Computed values

When SnBrI3 (P2_1, monoclinic) (at 2 GPa) is calculated with PET-OMAD-S+D3(BJ) (machine-learned potential), the lowest zone-centre optic mode frequency (negative when imaginary) is 15.52 cm^-1.

When 1T-PdSe2 (P-3m1) (at 1 GPa) is calculated with rVV10, the lowest zone-centre optic mode frequency (negative when imaginary) is 102.0 cm^-1.

When In2Al2NP3 (Amm2, orthorhombic) (-1.5% (001) biaxial strain) is calculated with r²SCAN, the lowest zone-centre optic mode frequency (negative when imaginary) is 53.41 cm^-1.

When lithium strontium lead antimonide (Li2SrPbSb2) (P-3m1, trigonal) is calculated with r²SCAN, the strong-absorption edge at α = 10 × 10⁴ cm⁻¹ is 1.237 eV, the reflectance (589 nm) is 56.26 %, the n(589 nm) is 4.536, the Im(ñ) at 589 nm is 3.292, the n(193 nm) is 0.965 and the Im(ñ) at 193 nm is 1.921.

We ran WC on HfZrRh2As2 (R3m) and found that its calculated bandgap energy is 0.8 eV.

When LaTi3 (P-6m2) is calculated with HSEsol (remark: doubtful), the mean Fermi speed is 3.560 10⁵ m/s.

When WTiS2Se2 (P3m1) is calculated with LDA (remark: doubtful: it includes the strain energy of another functional's geometry), the formation enthalpy is -1.0 eV/atom.

We ran TM on Ge3S2Se2Te2 (P3m1) (on the lattice of Sn3S2Se2Te2) and found that its average DOS within approximately ±0.2 eV of the Fermi level is 0.439 states/eV per atom.

We ran optPBE-vdW on Cu2Sc2STe3 (C2) (+1% biaxial strain in the (100) plane) and found that its E_strained − E_unstrained is 1.107 meV atom⁻¹ and its average in-plane normal stress (+ tensile, − compressive) is 0.797 GPa.

When Ti6Mo2Cu3Ni intermetallic (I4mm, tetragonal) is calculated with LDA, the average DOS within approximately ±0.4 eV of the Fermi level is 1.120 states/eV per atom.

We ran MS-B86bl on magnesium titanium indium nitride (MgTi4InN2) (P-6m2, hexagonal) and found that its formation enthalpy is -1.0 eV/atom.

We ran r2SCAN0 on cesium rubidium gold bromide (CsRbAuBr) (F-43m, cubic) (in the CsRbAuI lattice) and found that its calculated bandgap energy is 4.6 eV.

When Bi4SOSe2Cl4 (Cm, monoclinic) (+3% [001] uniaxial strain) is calculated with DD-RSH-CAM, the calculated bandgap energy is 2.4 eV.

We ran HSE on LiRuF6 (P312) and found that its maximum local spin moment is 1.893 μ_B.

When AgBS2 (I-42d) (-3% biaxial strain in the (001) plane, other dimensions held) is calculated with PET-OMat-S+D3(BJ) (machine-learned potential), the E_strained − E_unstrained is 22.96 meV atom⁻¹ and the average in-plane normal stress (+ tensile, − compressive) is -8.391 GPa.

We ran r2SCAN+D3(BJ)+SOC on La4GePTe2 (P2/m, monoclinic) and found that its average DOS within approximately ±0.4 eV of the Fermi level is 0.321 states/eV per atom.

We ran HSE on rubidium thallium sulfide (RbTlS5) (Cm, monoclinic) and found that its calculated bandgap energy is 2.4 eV.

We ran GGA-PBEsol on calcium cobalt gold germanide (CaCoAuGe2) (F222, orthorhombic) and found that its average DOS within approximately ±0.4 eV of the Fermi level is 0.590 states/eV per atom, its electron spin polarization in an energy window around EF is -19.95 % and its maximum local spin moment is 1.161 μ_B.

When palladium silicide (Pd2Si3) (P6_3/mmc, hexagonal) is calculated with rMS-RPBEl, the average volume per atom is 16 Å^3/atom.

When gadolinium gallium oxide (GdGa3O6) (R3, rhombohedral) (+2.4% [0001] uniaxial strain) is calculated with HSE, the maximum local spin moment is 6.912 μ_B, the E_strained − E_unstrained is 4.099 meV atom⁻¹ and the uniaxial normal stress (compression negative) is 5.088 GPa.

When NaCaCO3F (P-6m2, hexagonal) is calculated with evGW0@r2SCAN, the calculated bandgap energy is 7.1 eV.

We ran B3PW91 on lithium yttrium bismuth telluride (Li2YBiTe4) (P2/m, monoclinic) and found that its calculated minimum direct band gap is 2.430 eV.

When potassium magnesium tin sulfide (K2MgSnS4) (I-42m, tetragonal) (in the K2MgGeS4 lattice) is calculated with GGA-PBEsol, the lowest zone-centre optic mode frequency (negative when imaginary) is 94.84 cm^-1, the direction-averaged optical dielectric constant is 4.867, the directionally averaged long-wavelength refractive index is 2.206 and the double refraction (ne − no) is 0.155.

When hafnium zirconium chloride (HfZr3Cl8) (R3m, rhombohedral) is calculated with r2SCAN+rVV10, the hole effective mass (harmonic mean over directions) is 0.628 m₀.

When indium niobium oxide (InNbO4) (F-43m, cubic) is calculated with HSE, the lowest zone-centre optic mode frequency (negative when imaginary) is 35.34 cm^-1.

When calcium vanadium zinc fluoride (CaVZnF6) (P312, trigonal) (in the SrVZnF6 lattice) is calculated with r2SCAN+D3(BJ), the magnetic moment is 0.3 μB/atom.

When AgAu2Cu5 (Cmmm) is calculated with vdW-DF-cx (remark: doubtful: it includes the strain energy of another functional's geometry), the formation enthalpy is 0.0 eV/atom.

When InGa3BP5 (R3m) is calculated with MACE-MPA-0 (machine-learned potential), the K0 is 76 GPa.

We ran HISS on barium strontium gallium silicide (Ba3SrGa4Si4) (P-6m2, hexagonal) (-2.25% [0001] uniaxial strain) and found that its average DOS within approximately ±0.4 eV of the Fermi level is 0.338 states/eV per atom, its E_strained − E_unstrained is 3.664 meV atom⁻¹ and its uniaxial normal stress (compression negative) is -1.940 GPa.

When Pt6AuBi intermetallic (Fm-3m, cubic) is calculated with HSE, the average DOS within approximately ±0.2 eV of the Fermi level is 0.591 states/eV per atom.

We ran GGA-PBEsol on MgZn3S2Se2 (R-3m, rhombohedral) (in the MgCd3S2Se2 lattice) (remark: without LO-TO splitting) and found that its ω_max(Γ) is 250 cm^-1.

We ran sX-LDA on GaAl3Bi4 intermetallic (P-4m2, tetragonal) (in the GaAl3Sb4 lattice) (remark: doubtful: the gap is so narrow that the bands may be crossed or inverted) and found that its calculated minimum direct band gap is 0.070 eV.